Simulation summary

* rhombohedral Y2PSe [R-3m, No. 166]: r2SCAN ρ_calc 5.09 g/cm³, energy relative to competing phases -21 meV/atom, E_coh per atom 5.59 eV atom⁻¹, Fermi-level density of states 0.33 per eV per atom
* Ac2MgAuO6 [C2/m]: r2SCAN ρ_calc 9.42 g/cm³, E_coh per atom 5.39 eV atom⁻¹
* monoclinic RbGeH3 (rubidium germyl) [P2_1/m, No. 11]: r2SCAN ρ_calc 2.83 g/cm³, energy relative to competing phases -36 meV/atom, E_coh per atom 2.52 eV atom⁻¹
* hexagonal NaLaS2 (sodium lanthanum disulfide) [P6_3/mmc, No. 194]: r2SCAN ρ_calc 3.58 g/cm³, E_coh per atom 4.83 eV atom⁻¹
* tetragonal Rh5GaSn2 [I4/mcm, No. 140], ISPIN = 1: r2SCAN ρ_calc 10.96 g/cm³, E_coh per atom 4.90 eV atom⁻¹, Fermi-level density of states 0.829 per eV per atom
* tetragonal LaRuN2 [P4/mmm, No. 123]: PBEsol ρ_calc 8.17 g/cm³, Fermi-level density of states 0.49 per eV per atom
* hexagonal Mg2PtBe [P6_3/mmc, No. 194]: r2SCAN ρ_calc 6.50 g/cm³, energy relative to competing phases 94 meV/atom, E_coh per atom 3.75 eV atom⁻¹, Fermi-level density of states 0.39 per eV per atom
* tetragonal Ca2Pd [I4/mmm, No. 139]: r²SCAN+rVV10 ρ_calc 3.70 g/cm³, energy relative to competing phases 60 meV/atom, E_coh per atom 3.41 eV atom⁻¹, Fermi-level density of states 0.51 per eV per atom
* AuSbS2 [P21]: r²SCAN+rVV10 ρ_calc 6.16 g/cm³, E_coh per atom 3.34 eV atom⁻¹
* tetragonal SnClF3 [I4mm, No. 107]: rev-vdW-DF2 ρ_calc 3.50 g/cm³, energy relative to competing phases 8 meV/atom
* orthorhombic NaGaSn2 [C222_1, No. 20]: r²SCAN+rVV10 ρ_calc 5.17 g/cm³, E_coh per atom 2.99 eV atom⁻¹
* Ag2ThF6 [P-62m]: r2SCAN ρ_calc 7.27 g/cm³, energy relative to competing phases -2 meV/atom, E_coh per atom 4.88 eV atom⁻¹
* rhombohedral Cs8Ta7SbF48 [R-3, No. 148]: r2SCAN ρ_calc 4.55 g/cm³, energy relative to competing phases 26 meV/atom, E_coh per atom 5.07 eV atom⁻¹
* monoclinic BiSbF6 [Pm, No. 6]: r2SCAN ρ_calc 5.99 g/cm³, energy relative to competing phases 27 meV/atom, E_coh per atom 3.78 eV atom⁻¹
* orthorhombic GaCl (gallium(I) chloride) [Cmcm, No. 63]: r²SCAN+D4 ρ_calc 3.65 g/cm³
* cubic TaFeP [F-43m, No. 216]: r2SCAN ρ_calc 10.55 g/cm³, energy relative to competing phases 171 meV/atom, E_coh per atom 5.90 eV atom⁻¹
* KTl3SnS3 [Cc]: r2SCAN ρ_calc 6.17 g/cm³, E_coh per atom 3.03 eV atom⁻¹
* BaPbCl4 [P21/m]: r²SCAN+rVV10 ρ_calc 4.93 g/cm³, energy relative to competing phases 8 meV/atom, E_coh per atom 4.00 eV atom⁻¹
* rhombohedral RbBiTe2 [R-3m, No. 166]: r²SCAN+rVV10 ρ_calc 5.97 g/cm³, energy relative to competing phases -38 meV/atom, E_coh per atom 2.82 eV atom⁻¹
* orthorhombic Na4Li2Te5 [Imm2, No. 44]: r2SCAN ρ_calc 3.88 g/cm³, energy relative to competing phases 112 meV/atom, E_coh per atom 2.57 eV atom⁻¹
* hexagonal TcRu2 [P6_3/mmc, No. 194]: r2SCAN ρ_calc 12.11 g/cm³, energy relative to competing phases 17 meV/atom, E_coh per atom 6.34 eV atom⁻¹, Fermi-level density of states 0.76 per eV per atom
* cubic potassium tetrahydridoborate [F-43m, No. 216]: r2SCAN ρ_calc 1.23 g/cm³, energy relative to competing phases 6 meV/atom, E_coh per atom 3.18 eV atom⁻¹ [lab value: density 1.178 g/cm³ (cubic)]
* rhombohedral Ga7Zr3N10 [R3m, No. 160]: r2SCAN ρ_calc 6.39 g/cm³, E_coh per atom 5.20 eV atom⁻¹, Fermi-level density of states 0.118 per eV per atom
* tetragonal CaBiI [P4/nmm, No. 129]: rev-vdW-DF2 ρ_calc 6.45 g/cm³, energy relative to competing phases 38 meV/atom, Fermi-level density of states 0.19 per eV per atom
* Ba5Ga5Bi [P-6m2]: r2SCAN ρ_calc 5.98 g/cm³, energy relative to competing phases 16 meV/atom, E_coh per atom 3.10 eV atom⁻¹, Fermi-level density of states 0.23 per eV per atom
* tetragonal Bi2TeO4Br2 [I4/mmm, No. 139]: r²SCAN+rVV10 ρ_calc 7.84 g/cm³, energy relative to competing phases 145 meV/atom, E_coh per atom 3.53 eV atom⁻¹
* KGeTaS5 [P1]: r²SCAN+rVV10 ρ_calc 3.91 g/cm³, energy relative to competing phases -11 meV/atom, E_coh per atom 4.58 eV atom⁻¹
* NaNbSi2O7·3H2O [P1]: r2SCAN ρ_calc 2.90 g/cm³, energy relative to competing phases 24 meV/atom, E_coh per atom 5.00 eV atom⁻¹
* YZn3P3 [P63/mmc]: r2SCAN ρ_calc 4.64 g/cm³, energy relative to competing phases -17 meV/atom, E_coh per atom 3.42 eV atom⁻¹
* Tc2Al2Ge [P-3m1]: r2SCAN ρ_calc 6.60 g/cm³, energy relative to competing phases 330 meV/atom, E_coh per atom 4.86 eV atom⁻¹, Fermi-level density of states 0.70 per eV per atom
* monoclinic Na2Sn2O3 [C2, No. 5]: r2SCAN ρ_calc 4.48 g/cm³, energy relative to competing phases 114 meV/atom, E_coh per atom 3.99 eV atom⁻¹
* orthorhombic MgPtRh2O6 [Cmmm, No. 65]: r2SCAN ρ_calc 7.85 g/cm³, E_coh per atom 4.77 eV atom⁻¹, Fermi-level density of states 0.376 per eV per atom